r2SCAN+rVV10//rev-vdW-DF2 predicts that H2O* + Br* → HBr* + OH* on Si-terminated tetragonal MoSi2(112) (remark: not checked against measurements) has a ΔEr (each adsorbed species calculated separately) of 0.44 eV.

PBE0-D3(BJ)//ωB97X-D3(BJ) predicts that the gas-phase dissociation nBuOH → CH3CH2CH2CHOH + H (parent molecule: 1-butanol) (remark: not checked against measurements) has a BDE(0 K) of 3.82 eV.

RPBE//rev-vdW-DF2 predicts that CH3C adsorbed on the Rh(111) surface with 6.0 preadsorbed CH3C per nm² (A = 1.01 nm²) (remark: the same calculation in rev-vdW-DF2 missed its lab check on clean surfaces) has a formation energy (reference species: CH4(g), H2(g)) of 2.18 eV and a ΔΔE_ads vs. clean surface (positive = weaker binding) of 0.63 eV.

rev-vdW-DF2//r2SCAN+rVV10 gives the reaction F* + HfCp(NMe2)3 → NMe2* + Hf(C5H5)F(NMe2)2 (HfCp(NMe2)3 = (cyclopentadienyl)tris(dimethylamido)hafnium) on SiO2 (amorphous, 4.1 surface F per nm²) (supercell area of 1.45 nm²) (remark: r2SCAN+rVV10 missed its lab check on barriers; a higher saddle may lie on the way; a lower path may exist; one patch of a glass that a learned potential made; the slab has a lower form) a surface reaction barrier starting from the adsorbed state of -0.04 eV, an ETS − E(separated reactants) of -0.72 eV and a largest barrier from a minimum on the path itself of 0.09 eV.

r2SCAN+rVV10//rev-vdW-DF2 gives the dissociation step *CH3C → *CH3 + *C on the Al-terminated (100) facet of RuAl (remark: not checked against measurements) a ΔEr (each adsorbed species calculated separately) of 0.00 eV.

PBE0-D3(BJ) gives gaseous NbCl4(NEtMe) a d_min(Nb-Cl), central atom to ligand of 2.303 Å, a r_max(Nb–Cl), central atom to ligand of 2.346 Å, a central-atom-to-ligand Nb-N distance of 1.891 Å, a partial charge on the central Nb from IAO population analysis of 1.34 e and a q_Bader(Nb), central atom of 2.45 e.

LAK on r2SCAN geometries gives an O atom (bonded to 2 In and 1 Ga; 2.93 Å from the defect) at interstitial H (charge -1; as a hydroxyl; nearest metals Zn at 2.5 Å, In at 2.7 Å, Zn at 2.7 Å, In at 3.0 Å and Ga at 3.1 Å) in amorphous oxide with a metal composition of In:Ga:Zn = 2:2:1 (remark: such values missed their lab check; a learned potential made the glass; metals trap two of the electrons, and in HSE06 such forms are almost never as stable as charge +1) a ¹⁷O NMR quadrupolar coupling parameter C_Q of 4.68 MHz.

r2SCAN+rVV10//PBE0-D3(BJ) predicts that the gas-phase reaction Rh(MeCp)(chd) → Rh(chd) + MeCp (chd: 1,3-cyclohexadiene) (remark: not checked against measurements; a structure keeps a stray imaginary mode) has a heat of reaction, ΔH, at 298 K of 444.0 kJ/mol.

RPBE at r2SCAN's lattice predicts that interstitial H next to interstitial O in monoclinic ZrO2 (space group P21/c) (charge -1, C1 symmetry, local vibrational mode: the highest of 3, mainly a stretch of O-H) has a ν_harm of 3547 1/cm.

r2SCAN gives the interface between two Si-terminated fluorite CoSi2(111) slabs with 11.4 interfacial F atoms per nm² (written bottom/top, close-packed rows ∥, the two leads aligned with each other) (remark: this method missed its lab check; an idealized interface; a small or negative work is unsure; a lower structure may exist) a lowest work of separation over all cuts of 0.06 J m⁻².

transition-state theory on HSE06-D3(BJ)//r2SCAN+rVV10 predicts that the reaction Ru(chd)(CO)3 → Ru(chd)(CO)2* + CO (Ru(chd)(CO)3 = tricarbonyl(1,3-cyclohexadiene)ruthenium) on amorphous Ta2O5 with 4.7 OH per nm² (1.27 nm² cell, gas at 10 Pa) (remark: r2SCAN+rVV10 missed its lab check on sticking probabilities; a lower path may exist; one patch of a glass that a learned potential made; the slab has a lower form) has a log10 of the net rate per site in s⁻¹ at 150 °C, for this reaction in the absence of competing ones of -6.8, a log10 of the net rate per site in s⁻¹ at 250 °C, for this reaction in the absence of competing ones of -5.5, a log10 of the net rate per site in s⁻¹ at 350 °C, for this reaction in the absence of competing ones of -4.8 and a log10 of the net rate per site in s⁻¹ at 450 °C, for this reaction in the absence of competing ones of -4.3.

PBE0-D3(BJ)//ωB97X-D3(BJ) gives the gas-phase dissociative electron attachment e⁻ + AlH(iBu) → AlH + iBu⁻ (remark: not checked against measurements) a thermochemical onset at 0 K of 1.96 eV.

LAK + Boltzmann transport with a constant relaxation time predicts that hexagonal ZrOs2 (space group P6_3/mmc, No. 194) (relaxed using the r2SCAN functional) (remark: the same calculation in r2SCAN missed its lab check on Hall coefficients for a constant mean free path) has a 295 K ordinary Hall coeff. (low field, B along a, − for electrons, + for holes) of 3.06 ×10⁻¹⁰ m³/C, an ordinary Hall resistivity per unit field ρH/B at 295 K for weak B along c (negative for electron-like conduction) of -5.64 ×10⁻¹⁰ m³/C and an ordinary RH at 295 K (low-field limit, directional average, negative if electron-like) of 0.164 ×10⁻¹⁰ m³/C.

LAK on r2SCAN geometries gives an O atom (bonded to 3 Ga; 2.75 Å from the defect) at an O vacancy holding one H (charge +1; as H on metal; the missing O was bonded to 3 Ga; nearest metals Ga at 1.8 Å, Ga at 1.8 Å, Ga at 2.6 Å, Ga at 3.1 Å and Ga at 3.4 Å) in amorphous Ga2O3 (remark: such values missed their lab check; a learned potential made the glass) a ¹⁷O NMR quadrupolar coupling parameter C_Q of 6.08 MHz.

ωB97M-V//ωB97X-D3(BJ) gives the gas-phase dissociation MoO2Cl2(OMe2)⁻ (in loosely held pieces) → MoOCl2(OMe2)⁻ (as loosely held pieces) + O (remark: not checked against measurements) a dissociation energy D_0 of 6.37 eV.

RPBE//rev-vdW-DF2 gives the CH(O)CHCHCHCHCH ring adsorbed on Ru(10-11) (remark: the same calculation in rev-vdW-DF2 missed its lab check) a formation energy referenced to gas-phase H2O, CH4 and H2 of 7.00 eV.

r2SCAN predicts that a Zn atom (bonded to 4 O; 3.52 Å from the defect) at an O vacancy (charge +2; the missing O was bonded to 1 In, 1 Ga and 2 Zn; nearest metals In at 2.2 Å, Zn at 2.6 Å, Zn at 2.8 Å, Ga at 2.9 Å and Zn at 3.0 Å) in amorphous oxide with a metal composition of In:Ga:Zn = 5:1:6 (remark: not checked against measurements; a learned potential made the glass; the structure isn't a minimum in HSE06; without the cell's charged background, about 0.2 eV higher per unit of positive charge; with the core hole its sign may differ) has a Zn 1s XPS binding energy shift (initial-state approximation) referenced to the mean of all Zn sites in the defect-free film of -0.01 eV and a defect-induced initial-state shift in the Zn 1s binding energy of the same atom of -0.01 eV.

RPBE on rev-vdW-DF2 geometries predicts that single Ir atom on freestanding pristine monolayer NbS2 in the 1H phase (remark: the same calculation in r2SCAN+rVV10 missed its lab check) has an E_bind at the most favourable binding site, free-atom reference, positive when bound of 5.74 eV and an energy of the transition state for crossing the sheet, with the free atom as zero of -2.57 eV.

r2SCAN+rVV10 gives the etch step *MoCl + *Cl → MoCl2(g) (the Mo is an adatom, and takes Cl from the terrace) on Mo(110) + 3.6 Cl nm⁻² (terrace) (cell area 1.12 nm²) (remark: not checked against measurements; the open-shell product is less sure) a reaction energy with the separated products as the final state of 5.64 eV, a desorption energy (E_des) of the gas-phase product of 5.47 eV and a desorption energy of the gaseous product from its lowest adsorbed form found of 5.80 eV.

PBE0-D3(BJ) predicts that gaseous Fe(dmamp)3 (dmamp: 1-dimethylamino-2-methyl-2-propoxo) has a d_min(Fe-O), central atom to ligand of 1.828 Å, a r_max(Fe–O), central atom to ligand of 1.885 Å, a d_min(Fe-N), central atom to ligand of 2.210 Å, a r_max(Fe–N), central atom to ligand of 4.315 Å, a partial charge on the central Fe from IAO population analysis of 1.70 e and a q_Bader(Fe), central atom of 1.80 e.

ωB97X-D3(BJ) predicts that gaseous NbO(NH2)2⁺ (singlet, cation of: diamidooxoniobium) has a zero-point energy of 1.505 eV, a lowest harmonic vibrational frequency of 164 1/cm and a highest harmonic vibrational frequency of 3611 1/cm.

r2SCAN+rVV10 predicts that wurtzite GaN with 8.33% Be and 8.33% Ti on the cation sublattice (relaxed lattice parameters and positions (zero stress), one Ga40Be4Ti4N48 SQS, no configurational averaging) has a mean BEC of Ga perpendicular to c of 2.66 e, a Z*33(Ga), mean, with axis 3 along c of 2.81 e, a mean BEC of Be perpendicular to c of 1.85 e, a Z*33(Be), mean, with axis 3 along c of 2.07 e, a mean BEC of Ti perpendicular to c of 3.50 e and a Z*33(Ti), mean, with axis 3 along c of 3.92 e.

PBEsol gives a free-standing [110] NW (diameter 1.72 nm) of cubic Pt (space group Fm-3m, No. 225) (periodic cell containing 43 atoms) a DOS at EF of 1.86 states/(eV atom).

LDA gives Hf0.5Zr0.5O2:Al,Gd (P21/c monoclinic), Al on 6.25% and Gd on 6.25% of cation sites, compensating vacancies on 3.12% of O sites (relaxed lattice parameters and positions (zero stress), one Hf14Zr14Al2Gd2O62 SQS, no configurational averaging) (remark: a more distorted form of the stress-free monoclinic phase is lower) a mean static relative permittivity at constant strain of 18.8, a minimum principal value of the static relative permittivity tensor at fixed strain of 16.1, a middle eigenvalue of the static dielectric tensor at fixed strain of 18.8 and a highest principal static relative permittivity at constant strain of 21.6.

ωB97M-V//r2SCAN+rVV10 gives pivalic acid adsorbed on amorphous Al2O3 surface bearing 7.2 OH groups per nm² (supercell area of 1.11 nm²) (remark: not checked against measurements; includes a surface proton's move; one patch of a glass that a learned potential made; the slab has a lower form) a ΔE_ads for the molecularly adsorbed state (negative = stable) of -1.54 eV.

rev-vdW-DF2 gives a layer of O atoms adsorbed on Sc/Si-terminated ScSi(010) (lattice constants c < a < b) (A = 1.16 nm²) (remark: not checked against measurements; the surface itself rearranges; the program warned about an electronic state; may be far too high, as forms that rebuild the surface were set aside) an integral formation energy per adsorbate at 15.5 nm⁻², referred to gaseous O2 of -4.24 eV.

HSE06 + one-dimensional multiphonon theory predicts that an interstitial carbon atom (C(i)) in β-Si3N4 (net magnetization 1 μB (q = -3), 0 μB (q = -4), metastable geometry for q = -3) (remark: one charge is never the lowest (negative U); the same atoms are lower as another defect; an unsure charge correction; from an extrapolated curve; other routes probably dominate; such values missed their lab check badly, and real capture can be far faster) has a σp (direct multiphonon, 300 K, q = -4) of 1.6e-22 cm², a σp (direct multiphonon, 150 K, q = -4) of 1.8e-22 cm², a σp (direct multiphonon, 450 K, q = -4) of 3.6e-22 cm², a hole capture coefficient Cp at 300 K by direct multiphonon capture, initial charge state -4 of 1.8e-15 cm³/s and an activation energy of the hole capture cross section near 300 K for charge state -4 of 0.03 eV.

r2SCAN predicts that an In atom (bonded to 6 O at 2.10 to 2.40 Å) in amorphous oxide with a metal composition of In:Ga:Zn = 2:1:1 (defect-free quenched configuration #4) (remark: such values missed their lab check, which had only other elements; a learned potential made the glass) has a QCC C_Q for In-115 of -84 MHz and an electric field gradient asymmetry parameter of 0.45.

r2SCAN gives an In atom (bonded to 6 O; 3.62 Å from the defect) at an O vacancy (charge +2; the missing O was bonded to 2 Ga and 1 Zn; nearest metals Ga at 2.3 Å, Zn at 2.4 Å, Ga at 2.4 Å, Ga at 3.1 Å and In at 3.5 Å) in amorphous InGaZnO4 (remark: not checked against measurements; a learned potential made the glass; without the cell's charged background, about 0.2 eV higher per unit of positive charge; with the core hole its sign may differ) an In 1s XPS binding energy shift (initial-state approximation) referenced to the mean of all In sites in the defect-free film of -0.18 eV and a defect-induced initial-state shift in the In 1s binding energy of the same atom of 0.00 eV.

PBEsol (partly with r2SCAN force constants) + T-matrix and Boltzmann transport predicts that a ruthenium-on-silicon substitution (RuSi) in zincblende SiC (charge state 0, 1×10²⁰ defects per cm³) (remark: the same calculation in r2SCAN missed its lab check; may not be converged in the phonon mesh; from a small supercell, whose images affect the defect strongly) has a thermal conductivity (lattice part, 200 K) of 276 W/(m K), a thermal conductivity (lattice part, 400 K) of 160 W/(m K) and a thermal conductivity (lattice part, 600 K) of 114 W/(m K).

r2SCAN+rVV10 gives a Cl atom (in ClMoO2; bonded to Mo) of reacted MoO2Cl2 (split into ClMoO2 (on F, O and Zn) and Cl (on Zn)) on fluorinated wurtzite ZnO(10-10), with 11.9 F per nm² (coverage 0.75 × 10¹⁴ cm⁻²) (remark: the surface is metastable, as it has a lower form; other products may be lower) a length of the Cl–Mo bond of 2.28 Å and a height h above the top non-H atom of the adsorbate-free slab of 0.9 Å.

LDA on r2SCAN+rVV10 geometries gives a shorted capacitor of tetragonal (P4mm) PbTiO3 (001) between VO2-ended SrVO3(001) electrodes (17 cation planes thick, ending in PbO, cubic perovskite SrVO3 strained to fit the film, abrupt single-domain model) (remark: the same calculation in r2SCAN+rVV10 missed its lab check; carriers spilled into the film in r2SCAN+rVV10, so barriers and fields reflect a pinned band edge, not the interface; includes any change in the interface's bonding) a change in electron Schottky barrier height on polarization reversal (P away from minus toward the electrode) of 0.94 eV.